| Compound | Space group | Theory | net magnetic moment μ [Bohr magnetons per atom] |
|---|---|---|---|
| Ba2Cu3O4Cl2 | I4/mmm | BEEF-vdW | 0.07 |